At the PBEsol level, the (10-10) hexagonal Ni6Ge2Si surface (P-62m) (film 16.7 angstroms in thickness) shows a mean distance to the nearest neighbour of 2.325 Å, a distance between the film's outermost nuclei of 14.96 Å and a shortest distance between two atoms of 2.262 Å.
At the r2SCAN level, the (11-20) hexagonal CoIr surface (P-6m2) (film 6.6 angstroms in thickness) shows a mean distance to the nearest neighbour of 2.511 Å, a distance between the film's outermost nuclei of 5.144 Å and a shortest distance between two atoms of 2.466 Å.
According to PBEsol, the (010) orthorhombic MoW5Ta6 surface (Immm) (film 20.4 angstroms in thickness) has a mean distance to the nearest neighbour of 2.752 Å, a distance between the film's outermost nuclei of 18.05 Å and a shortest distance between two atoms of 2.721 Å.
According to r2SCAN, the (110) cubic RhRuMgSi surface (F-43m) (film 10.5 angstroms in thickness) has a mean distance to the nearest neighbour of 2.510 Å, a distance between the film's outermost nuclei of 9.208 Å and a shortest distance between two atoms of 2.444 Å.
At the r2SCAN level, the (100) tetragonal Zn2IrMg surface (I4/mmm) (film 7.6 angstroms in thickness) shows a mean distance to the nearest neighbour of 2.615 Å, a distance between the film's outermost nuclei of 6.006 Å and a shortest distance between two atoms of 2.590 Å.
According to PBEsol, the (110) surface of MnFeAs (F-43m) (7.7 Å film) (remark: doubtful) has a mean distance to the nearest neighbour of 2.279 Å, a distance between the film's outermost nuclei of 5.946 Å and a shortest distance between two atoms of 2.148 Å.
At the r2SCAN level, the (11-20) trigonal NbHf3C2Si2 surface (P3m1) (film 8.0 angstroms in thickness) shows a mean distance to the nearest neighbour of 2.255 Å, a distance between the film's outermost nuclei of 6.579 Å and a shortest distance between two atoms of 2.052 Å.
According to PBEsol, the (110) tetragonal CuAuNi2 surface (P4mm) (film 5.7 angstroms in thickness) has a mean distance to the nearest neighbour of 2.418 Å, a distance between the film's outermost nuclei of 4.121 Å and a shortest distance between two atoms of 2.301 Å.
At the PBEsol level, a (001)-oriented slab of IrSbAs (≈9-Å-thick layer with the outermost As substituted by Bi, indices in the ordered crystal's lattice basis) shows a mean distance to the nearest neighbour of 2.481 Å, a height between the outermost atoms of 8.045 Å and a distance from a replaced site to the nearest atom of the rest of the film of 2.681 Å.
According to r2SCAN, the (10-10) hexagonal Al3RuNb2 surface (P63/mmc) (film 4.5 angstroms in thickness) has a mean distance to the nearest neighbour of 2.489 Å, a distance between the film's outermost nuclei of 2.878 Å and a shortest distance between two atoms of 2.462 Å.
According to r2SCAN, the (110) tetragonal In3Hf2Mg surface (P4/mmm) (film 4.4 angstroms in thickness) has a mean distance to the nearest neighbour of 3.074 Å, a distance between the film's outermost nuclei of 2.425 Å and a shortest distance between two atoms of 2.997 Å.
At the r2SCAN level, the (101) tetragonal Au4VHf surface (P4/mmm) (film 9.6 angstroms in thickness) shows a mean distance to the nearest neighbour of 2.772 Å, a distance between the film's outermost nuclei of 8.642 Å and a shortest distance between two atoms of 2.695 Å.
At the HSE06 level, the (11-20) trigonal TlAg2NaSe2 surface (P-3m1) (film 6.7 angstroms in thickness) shows a mean distance to the nearest neighbour of 2.717 Å, a distance between the film's outermost nuclei of 4.871 Å and a shortest distance between two atoms of 2.521 Å.
At the r2SCAN level, the (001) orthorhombic Ga2PtCa surface (Cmcm) (film 6.9 angstroms in thickness) shows a mean distance to the nearest neighbour of 2.601 Å, a distance between the film's outermost nuclei of 5.912 Å and a shortest distance between two atoms of 2.508 Å.
According to r2SCAN, the (110) cubic SnFeNbLi surface (F-43m) (film 6.5 angstroms in thickness) has a mean distance to the nearest neighbour of 2.615 Å, a distance between the film's outermost nuclei of 6.925 Å and a shortest distance between two atoms of 2.498 Å.
At the r2SCAN level, the (010) monoclinic HfCu2Sr2Se5 surface (C2/m) (film 8.0 angstroms in thickness) shows a mean distance to the nearest neighbour of 2.538 Å, a distance between the film's outermost nuclei of 7.293 Å and a shortest distance between two atoms of 2.340 Å.